DFT results

## cubic ZrSn3C4 (P-43m, #215), +1.5% uniaxial strain along [001]
r2SCAN meta-GGA results
remark: doubtful
hole effective mass (harmonic mean over directions): 0.721 m₀

## monoclinic Sb7GaAs8 (Pm, #6), on the lattice of In7GaAs8
r2SCAN meta-GGA results
D(E) averaged from about 0.4 eV below to about 0.4 eV above EF: 0.332 states/eV per atom

## trigonal WMoB4 (P-3m1, #164), -1.2% biaxial strain in the (0001) plane
GGA-PBEsol results
volume per atom: 9 Å^3/atom

## bismuth telluride chloride, two-dimensional (2D) nanosheet, -1.6% uniaxial strain along a shortest lattice vector
HSE06+D3(BJ) results
remark: doubtful
E_vac − E_VBM: 6.2 eV

## orthorhombic MnCoPd2 (Pmmm, #47)
GGA-PBE results
calculated energy gap: 0.0 eV

## monoclinic InGaAs2 (Cm, #8), Cm order with 44% unlike pairs
PET-MAD-S 1.6+D3(BJ) (machine-learned potential) results
E_rel (reference: Cm ordering, 61% unlike pairs): 9.770 meV/atom

## In2Ga3AlN6 (Pm), +1.5% biaxial strain in the (001) plane, other dimensions held
PET-OMat-S (machine-learned potential) results
strain energy per atom: 6.454 meV/atom
direction-averaged in-plane stress σip (positive for tension): 5.068 GPa

## orthorhombic titanium orthosilicate (Cmmm, #65)
GGA-PBE results
hole effective mass (harmonic mean over directions): 1.949 m₀

## B2 NiTi
GGA-PBE results
formation energy from the elements: -0.4 eV atom⁻¹
expt.: formation enthalpy = -67.7 kJ/mol (B2, 298.15 K, calorimetry)

## monoclinic SnGeSb2TeSe4 (Cm, #8)
revTPSS results
remark: doubtful: it includes the strain energy of another functional's geometry
formation energy from the elements: -0.2 eV atom⁻¹

## cubic Mn6AlIn (Pm-3, #200)
SevenNet-l3i5 (machine-learned potential) results
volume per atom: 13 Å^3/atom

## rhombohedral rubidium germanium iodide (R3m, #160)
WC results
calculated energy gap: 0.9 eV

## CoNiCuAl (I-4m2)
SevenNet-l3i5 (machine-learned potential) results
C44: 98.72 GPa
ν_VRH: 0.354
polycrystalline longitudinal sound velocity: 6.128 km/s
transverse elastic wave velocity in the polycrystal: 2.917 km/s
elastic Debye temperature θD: 431.9 K

## monoclinic ScIn3N4 (Cm, #8), +0.8% biaxial strain in the (001) plane
PET-OMat-S+D3(BJ) (machine-learned potential) results
volume per atom: 16 Å^3/atom

## monoclinic Y2TaAsO8 (Cm, #8), -3% biaxial strain in the (100) plane
GGA-PBE results
calculated energy gap: 2.9 eV

## WC-type vanadium mononitride
GGA-PBE results
remark: doubtful
D(E) averaged from about 0.2 eV below to about 0.2 eV above EF: 0.158 states/eV per atom